With r2SCAN, we obtain for N trapped at a vacancy of Ir in IrSi [Pnma] (N next to 3 Si and 1 Ir) an energy quantum of the softest of the three localised nitrogen vibrations with the host held fixed of 71 meV, a N vibrational energy ħω (middle of three modes, frozen host lattice) of 71 meV and a highest vibrational mode energy ħω of N (host atoms fixed) of 80 meV.
Calculations on Nᵢ migration in platinum dialuminide (PtAl₂) [#225] (at the highest saddle for diffusion in three dimensions, N next to 2 Al and 1 Pt) with r2SCAN yield an energy ħω of the lower of the two N modes transverse to the diffusion path (frozen lattice) of 37 meV and a ħω of N (stiffer of two modes perpendicular to the path, fixed host) of 92 meV.
With r2SCAN, we obtain for N at a vacancy trap on the Ti sublattice of titanium aluminide (TiAl) [#123] (N next to 2 Al and 3 Ti) (remark: run without spin, though r2SCAN would give the crystal moments) an energy quantum of the softest of the three localised nitrogen vibrations with the host held fixed of 50 meV, a N vibrational energy ħω (middle of three modes, frozen host lattice) of 65 meV and a highest vibrational mode energy ħω of N (host atoms fixed) of 70 meV.
With r2SCAN, we obtain for N at a vacancy trap on the Si sublattice of palladium silicide (Pd₂Si) [#189] (the lowest of the inequivalent Si sites, N next to 1 Si and 3 Pd, host Si displaced off the lattice sites) an energy quantum of the softest of the three localised nitrogen vibrations with the host held fixed of 44 meV, a N vibrational energy ħω (middle of three modes, frozen host lattice) of 44 meV and a highest vibrational mode energy ħω of N (host atoms fixed) of 67 meV.
With r2SCAN, we obtain for N at a vacancy trap on the Sc sublattice of scandium trialuminide (Al₃Sc) [#221] (N next to 4 Al and 1 Sc) an energy quantum of the softest of the three localised nitrogen vibrations with the host held fixed of 46 meV, a N vibrational energy ħω (middle of three modes, frozen host lattice) of 66 meV and a highest vibrational mode energy ħω of N (host atoms fixed) of 66 meV.
Calculations on the point defect Nᵢ in titanium monosilicide (TiSi) [#62] (most stable site, N next to 4 Ti and 2 Si) with r2SCAN yield an energy quantum of the softest of the three localised nitrogen vibrations with the host held fixed of 23 meV, a N vibrational energy ħω (middle of three modes, frozen host lattice) of 47 meV and a highest vibrational mode energy ħω of N (host atoms fixed) of 85 meV.
With r2SCAN, we obtain for Nᵢ migration in ruthenium metal (Ru) [#194] (at the highest saddle for diffusion along [001], N next to 3 Ru) an energy ħω of the lower of the two N modes transverse to the diffusion path (frozen lattice) of 100 meV and a ħω of N (stiffer of two modes perpendicular to the path, fixed host) of 100 meV.
Calculations on the point defect Nᵢ in rhodium aluminide (RhAl) [#221] (most stable site, N next to 2 Rh and 4 Al) with r2SCAN yield an energy quantum of the softest of the three localised nitrogen vibrations with the host held fixed of 46 meV, a N vibrational energy ħω (middle of three modes, frozen host lattice) of 46 meV and a highest vibrational mode energy ħω of N (host atoms fixed) of 99 meV.
With r2SCAN, we obtain for N at a vacancy trap on the Ti sublattice of titanium disilicide (TiSi₂) [#70] (N next to 2 Si) an energy quantum of the softest of the three localised nitrogen vibrations with the host held fixed of 29 meV, a N vibrational energy ħω (middle of three modes, frozen host lattice) of 61 meV and a highest vibrational mode energy ħω of N (host atoms fixed) of 99 meV.
Calculations on the point defect Nᵢ in cobalt (Co) [#194] (ferromagnetic, most stable site, N next to 6 Co) with RPBE yield an energy quantum of the softest of the three localised nitrogen vibrations with the host held fixed of 67 meV, a N vibrational energy ħω (middle of three modes, frozen host lattice) of 67 meV and a highest vibrational mode energy ħω of N (host atoms fixed) of 68 meV.
With r2SCAN, we obtain for the point defect Nᵢ in nickel monoaluminide (NiAl) [#221] (another low site, N next to 2 Al and 4 Ni, 1.43 Å from the nearest ideal Al site) an energy quantum of the softest of the three localised nitrogen vibrations with the host held fixed of 48 meV, a N vibrational energy ħω (middle of three modes, frozen host lattice) of 48 meV and a highest vibrational mode energy ħω of N (host atoms fixed) of 109 meV.